aluminum nitride (AlN) [F-43m], (1 1 0) face, 6.2 Å film
functional: DFT (PBE)
nearest-neighbor distance averaged over all atoms: 1.838 Å
film thickness (nucleus to nucleus): 4.664 Å
shortest interatomic distance: 1.800 Å